First-principles data

At the RPBE//rev-vdW-DF2 level, the reaction Rh(C2H4)2(acac)* → Rh(C2H4)(acac)* + C2H4* on Rh(111) precovered with 5.7 NH per nm² (1.57 nm² cell, acac: acetylacetonate) (remark: the barrier may be far too high, as the path may not begin at the reactant's lowest pose; DFT didn't follow the whole path; the reactant is unbound in this method, so this means little) shows an activation barrier from the adsorbed reactant of 2.79 eV.

At the optB88-vdW//rev-vdW-DF2 level, the reaction MoH2Cp2* → MoH2(Cp)* + (Cp)* on Si-terminated tetragonal MoSi2(112) precovered with 3.6 N(CH3)2 per nm² (1.65 nm² surface supercell) (remark: the same calculation in rev-vdW-DF2 missed its lab check on clean surfaces' barriers; a lower path may have been missed; DFT didn't follow the whole path) shows an activation barrier from the adsorbed reactant of 1.70 eV and an energy of the transition state relative to the gas-phase reactant of 1.01 eV.

At the r²SCAN+rVV10//rev-vdW-DF2 level, the dmpd (2,4-dimethylpentadienyl) H-loss step Ru(dmpd)2* → Ru(CH3C(CH)CHC(CH2)CH3)(dmpd)* + H* on Ru(0001) precovered with 7.5 CO per nm² (1.59 nm² cell, dmpd: 2,4-dimethylpentadienyl) (remark: the same calculation in rev-vdW-DF2 missed its lab check on clean surfaces' barriers) shows an activation barrier from the adsorbed reactant of 0.86 eV and an energy of the transition state less that on the clean surface, both relative to the gas of 0.59 eV.

According to r²SCAN+rVV10//rev-vdW-DF2, hfac* → CF3C(O)CC(CF3)O* + H* on the Ir(100) surface (hfac: hexafluoroacetylacetonate) (remark: the same calculation in rev-vdW-DF2 missed its lab check) has an activation barrier from the adsorbed reactant of 0.73 eV.

According to rev-vdW-DF2, Co(CH2CHCH2)(CO)3* → Co(CH2CHCH)(CO)3* + H* on a CoSi(100) slab (Co/Si-terminated) with a preadsorbed H coverage of 15.4 nm⁻² (1.56 nm² surface supercell) (remark: this method missed its lab check on clean surfaces' barriers; an adsorbed state may be short-lived) has an activation barrier from the adsorbed reactant of 0.74 eV.

At the optB88-vdW//rev-vdW-DF2 level, Ti(CH3)Cl3* splitting into TiCl3* and CH3* on the (111) facet of C54-TiSi2, Si-terminated, with 8.8 Si per nm² preadsorbed (1.36 nm² surface supercell) (remark: the same calculation in rev-vdW-DF2 missed its lab check on clean surfaces' barriers) shows an activation barrier from the adsorbed reactant of 0.27 eV, an energy of the transition state relative to the gas-phase reactant of -0.34 eV and an energy of the transition state less that on the clean surface, both relative to the gas of 0.60 eV.

At the rev-vdW-DF2 level, the loss of one Br atom from adsorbed MoO2Br2 to the Mo(110) surface, leaving MoO2Br* and Br*, at a NH precoverage of 10.7 per nm² (1.12 nm² surface supercell) (remark: this method missed its lab check on clean surfaces' barriers; the layer rearranges into a higher form than its reference, and a lower one may exist) shows an activation barrier from the adsorbed reactant of 0.75 eV, an energy of the transition state relative to the gas-phase reactant of -2.26 eV and an energy of the transition state less that on the clean surface, both relative to the gas of 2.92 eV.

At the RPBE//rev-vdW-DF2 level, AlHF_ads → AlH_ads + F_ads on aluminum-terminated NiAl(100) shows an activation barrier from the adsorbed reactant of 0.66 eV.

According to optB88-vdW//rev-vdW-DF2, the reaction Ni(dmap)* → Ni* + dmap* on Al-terminated Ni2Al3(10-11) (dmap: 1-dimethylamino-2-propoxide) (remark: the same calculation in rev-vdW-DF2 missed its lab check; an earlier saddle may be higher) has an activation barrier from the adsorbed reactant of 0.79 eV.

According to RPBE//rev-vdW-DF2, the reaction H2* → 2 H* on Al-terminated Al3Ta(110) precovered with 8.6 CH3 per nm² (1.4 nm² surface supercell) (remark: the layer has a lower arrangement that the search missed; the saddle is mainly another motion than the bond's breaking) has an activation barrier from the adsorbed reactant of 0.87 eV and an energy of the transition state relative to the gas-phase reactant of 0.88 eV.

At the RPBE//rev-vdW-DF2 level, the reaction HfNCl* → HfCl* + N* on Hf/N-terminated HfN(100) shows an activation barrier from the adsorbed reactant of 3.05 eV.

According to optB88-vdW//rev-vdW-DF2, the decomposition of adsorbed Si3H8 to adsorbed SiH3SiH2SiH2 and adsorbed H on silicon-terminated HfSi(210) (indexed with b < c < a) (remark: the same calculation in rev-vdW-DF2 missed its lab check; an adsorbate has partly split) has an activation barrier from the adsorbed reactant of 0.25 eV.

At the rev-vdW-DF2 level, the dissociative step Si2H6* → 2 SiH3* on the Si-terminated NbSi2(10-12) slab precovered to 6.5 Br nm⁻² (1.53 nm² surface supercell) (remark: this method missed its lab check on clean surfaces' barriers; the surface itself rearranges; an adsorbed state may be short-lived; the layer rearranges into a higher form than its reference, and a lower one may exist; only an estimate, as no saddle converged) shows an activation barrier from the adsorbed reactant of 1.60 eV.

According to r²SCAN+rVV10//rev-vdW-DF2, the reaction Ru(CO)* → Ru* + CO* on Al-terminated RuAl(100) precovered with 16.7 O per nm² (1.07 nm² cell) (remark: the same calculation in rev-vdW-DF2 missed its lab check on clean surfaces' barriers; the surface itself rearranges; the layer rearranges into a lower form than its reference; the layer has a lower arrangement that the search missed; may include the slab's own magnetism; counts from the reactant's rearranged layer; the top may be too high, as its layer is in a higher form than the reactant's; only an estimate, as no saddle converged) has an activation barrier from the adsorbed reactant of 1.34 eV.

At the RPBE//rev-vdW-DF2 level, the reaction Al(N(CH3)2)Cl* → AlCl* + N(CH3)2* on Al/Cu-terminated η2-CuAl(001) (axes b < c < a) shows an activation barrier from the adsorbed reactant of 1.09 eV.

At the optB88-vdW//rev-vdW-DF2 level, CF3CCHC(CF2)O* → CF2CCHC(CF2)O* + F* on Al/Cu-terminated θ-CuAl2(101) (remark: the same calculation in rev-vdW-DF2 missed its lab check) shows an activation barrier from the adsorbed reactant of 0.22 eV.

At the RPBE//rev-vdW-DF2 level, the elementary step Me-amd* → CH3NC(CH3)NCH2* + H* over the Co/Si-terminated CoSi2(110) slab (Me-amd: N,N'-dimethylacetamidinate) shows an activation barrier from the adsorbed reactant of 1.08 eV.

According to rev-vdW-DF2, the reaction Ni(EtCp)2* → Ni(cyclo[C(CHCH3)CHCHCHCH])(EtCp)* + H* on Ni/Si-terminated NiSi(010) (axes b < a < c) (remark: this method missed its lab check) has an activation barrier from the adsorbed reactant of 0.80 eV and an energy of the transition state relative to the gas-phase reactant of -1.59 eV.

At the optB88-vdW//rev-vdW-DF2 level, the reaction Ta((CH3)3CN)(HN(CH3)2)(NH2)* → Ta((CH3)3CN)(NH2)* + HN(CH3)2* on N-terminated ε-TaN(10-11) (remark: the same calculation in rev-vdW-DF2 missed its lab check; the saddle is mainly another motion than the bond's breaking) shows an activation barrier from the adsorbed reactant of 1.45 eV.